{"formula": "MgZnSeS", "sg": "P3m1", "case": "temperature: 300", "xc": "DFT-HSE06", "lattice thermal conductivity along c at 300 K by the Boltzmann equation in HSE06 [W/(m K)]": 12.87}
{"formula": "AgMg2InS4", "sg": "I-42m", "case": "temperature: 300", "xc": "DFT-HSE06", "lattice thermal conductivity along c at 300 K by the Boltzmann equation in HSE06 [W/(m K)]": 2.90}
{"formula": "MgZn3Se4", "sg": "I-42m", "case": "temperature: 300, grain: 1", "xc": "DFT-HSE06", "lattice thermal conductivity along c at 300 K by the Boltzmann equation in HSE06 [W/(m K)]": 12.92}
{"formula": "Ba3(BO3)As", "sg": "P63/mmc", "case": "temperature: 300", "xc": "DFT-HSE06", "lattice thermal conductivity along c at 300 K by the Boltzmann equation in HSE06 [W/(m K)]": 1.18}
{"formula": "Sr2GeSe2S2", "sg": "Ama2", "case": "temperature: 300", "xc": "DFT-HSE06", "lattice thermal conductivity along c at 300 K by the Boltzmann equation in HSE06 [W/(m K)]": 0.79}
{"formula": "strontium hexafluorozirconate", "sg": "Cmme", "case": "temperature: 300", "xc": "DFT-HSE06", "lattice thermal conductivity along c at 300 K by the Boltzmann equation in HSE06 [W/(m K)]": 1.68}
{"formula": "lutetium carbodiimide", "sg": "R-3c", "case": "temperature: 300", "xc": "DFT-HSE06", "lattice thermal conductivity along c at 300 K by the Boltzmann equation in HSE06 [W/(m K)]": 5.39}
{"formula": "mullite-type Bi2Al4O9", "case": "temperature: 300", "xc": "DFT-HSE06", "lattice thermal conductivity along c at 300 K by the Boltzmann equation in HSE06 [W/(m K)]": 9.52}
{"formula": "Ca3Sn2O7", "sg": "Cmc21", "case": "temperature: 300", "xc": "DFT-HSE06", "lattice thermal conductivity along c at 300 K by the Boltzmann equation in HSE06 [W/(m K)]": 5.22}
{"formula": "calcium stannate", "sg": "Pnma", "case": "temperature: 300", "expt.": "thermal conductivity 0.0302 W/(cm K) (317.9 K, specimen density 5.08 g/cm3, 0.57% water absorption, second run)", "xc": "DFT-HSE06", "lattice thermal conductivity along c at 300 K by the Boltzmann equation in HSE06 [W/(m K)]": 6.80}
{"formula": "Ge2Te3", "sg": "P-1", "case": "temperature: 300, grain: 20", "xc": "HSE06+D3", "lattice thermal conductivity along c at 300 K by the Boltzmann equation in HSE06 [W/(m K)]": 0.97}
{"formula": "Ag2CdSnTe4", "sg": "I-42m", "case": "temperature: 300", "xc": "HSE06+D3", "lattice thermal conductivity along c at 300 K by the Boltzmann equation in HSE06 [W/(m K)]": 0.80}
{"formula": "ScGaO3", "sg": "P63cm", "case": "temperature: 300", "xc": "DFT-HSE06", "lattice thermal conductivity along c at 300 K by the Boltzmann equation in HSE06 [W/(m K)]": 12.09}
{"formula": "LuMoO4", "sg": "P-1", "case": "temperature: 300, grain: 20", "xc": "DFT-HSE06", "lattice thermal conductivity along c at 300 K by the Boltzmann equation in HSE06 [W/(m K)]": 5.86}
{"formula": "Cs3Nd(PO4)2", "sg": "P21/m", "case": "temperature: 300", "xc": "DFT-HSE06", "lattice thermal conductivity along c at 300 K by the Boltzmann equation in HSE06 [W/(m K)]": 0.63}
{"formula": "BiAlTeO6", "sg": "P312", "case": "temperature: 300", "xc": "DFT-HSE06", "lattice thermal conductivity along c at 300 K by the Boltzmann equation in HSE06 [W/(m K)]": 4.84}